## amorphous InGaZnO₄ with a low mass density of 5.24 g cm⁻³, hydroxyl's O at interstitial H (charge -1; with two electrons trapped on metals)
r2SCAN ΔSCF results
remark: a learned potential made the glass; without the cell's charged background, about 0.2 eV higher per unit of positive charge; some sites may ionize in a larger cell; some sites aren't minima in HSE06; most sites include a lasting rearrangement of the glass; most sites are probably less stable than at charge +1
ΔE_B(O 1s) relative to the O average in the defect-free film (mean of 32 sites): 1.00 eV
ΔBE(O 1s) relative to the O mean in the defect-free film (min of 32 sites): 0.05 eV
shift in O 1s core-electron binding energy (ΔCEBE) from the O average of the film without defects, maximum of 32 sites: 1.74 eV
site-averaged oxygen 1s core-electron binding energy shift (ΔCEBE) for the 3 sites bonded to 1 gallium and 1 zinc atoms, relative to the oxygen mean in the defect-free film: 1.19 eV
site-averaged oxygen 1s core-electron binding energy shift (ΔCEBE) for the 6 sites bonded to 2 indium and 1 zinc atoms, relative to the oxygen mean in the defect-free film: 1.32 eV
ΔE_B(O 1s) relative to the O average in the defect-free film (mean of the 3 sites coordinated to 3 In): 1.19 eV